Simulation summary

NdGaGe2O7 [P21/c] was studied in r2SCAN meta-GGA, where its electrons per atom (filled shells, Nd 5d) equals 1.1, its band centre from the valence band top (filled shells, Nd 5d) equals -2.59 eV, its electrons per atom (filled shells, Ga 4s) equals 0.5, its band centre from the valence band top (filled shells, Ga 4s) equals -6.00 eV, its electrons per atom (filled shells, Ga 4p) equals 0.7 and its band centre from the valence band top (filled shells, Ga 4p) equals -3.61 eV. Ru$_{5}$Pt [P$\bar{6}$2m] was studied in r2SCAN meta-GGA, where its mean Bader charge (Ru) equals 0.11 e and its mean Bader charge (Pt) equals -0.54 e. Within r2SCAN meta-GGA, LaZnSi2 [I41/amd] is found to have a resistivity times mean free path along worst axis of 39.0 ×10⁻¹⁶ Ω m². K$_{2}$BaGeO$_{4}$ [I$\bar{4}$] was studied in r2SCAN meta-GGA, where its mean electron effective mass equals 0.45 m_e. Mn$_{4}$ZnGeN$_{2}$ [P$\bar{6}$m2] was studied in r2SCAN meta-GGA, where its formation energy equals -0.35 eV/atom. K$_{2}$PaI$_{2}$Br$_{4}$ [C2/m] was studied in r2SCAN+rVV10, where its mean electron effective mass equals 9.90 m_e. Within r2SCAN meta-GGA, LaY2S4 [Cmcm] is found to have a states at the Fermi level per eV per atom of its element (La 5d) of 0.41, a states at the Fermi level per eV per atom of its element (La 4f) of 0.20, a states at the Fermi level per eV per atom of its element (Y 4d) of 0.40 and a states at the Fermi level per eV per atom of its element (S 3p) of 0.033. Within r2SCAN meta-GGA, SrHfPt$_{2}$ [P4/mmm] is found to have a permittivity at 633 nm (ε1) of -1.3 and a permittivity at 633 nm (ε2) of 11. ScPt7Si2 [I4/mmm] was studied in r2SCAN meta-GGA, where its states at the Fermi level equals 0.26 per eV per atom. Within r2SCAN meta-GGA, ordered Ba$_{0.5}$Ca$_{0.5}$OHCl [P3m1] is found to have a nearest neighbours (O–H) of 0.97 Å, a nearest neighbours (Ca–O) of 2.46 Å, a nearest neighbours (Ba–O) of 2.55 Å and a nearest neighbours (H–Cl) of 2.80 Å. Within r2SCAN meta-GGA, Yb5Ni4Sn10 [P4/mbm] is found to have a mean Bader charge (Yb) of 1.37 e, a mean Bader charge (Ni) of -0.63 e and a mean Bader charge (Sn) of -0.43 e. La8Ir3PdAu4 [R-3m] was studied in r2SCAN meta-GGA, where its volume equals 28.1 Å³/atom. K$_{4}$Ce$_{3}$PmS$_{8}$ [R$\bar{3}$m] was studied in r2SCAN+rVV10, where its electron density of states mass equals 0.89 m_e, its effective density of conduction states at 300 K equals 2.1e+19 per cm³, its distance to the next conduction band of its spin equals 0.00 eV, its distance to the conduction bottom of the other spin equals 0.11 eV, its hole density of states mass equals 24 m_e and its effective density of valence states at 300 K equals 2.9e+21 per cm³. Within r2SCAN meta-GGA, Y3Cu4Sn2Si2 [Immm] is found to have an interband ε2 (0.5 eV) of 31, an interband ε2 (0.75 eV) of 20, an interband ε2 (1 eV) of 18, an interband ε2 (1.25 eV) of 23, an interband ε2 (1.5 eV) of 23 and an interband ε2 (2 eV) of 20. Within r2SCAN meta-GGA, Ni$_{5}$P$_{2}$ [P6$_{3}$cm] is found to have an electrons per atom (filled shells, Ni 3d) of 8.9, a band centre from the Fermi level (filled shells, Ni 3d) of -2.31 eV, an electrons per atom (filled shells, P 3p) of 3.8 and a band centre from the Fermi level (filled shells, P 3p) of -6.02 eV. CaLaCuAu [F$\bar{4}$3m] was studied in r2SCAN meta-GGA, where its absorption of a small sphere in water (400 to 700 nm) equals 29 μm²/μm³ and its absorption of a small sphere in water (700 to 1350 nm) equals 9.0 μm²/μm³.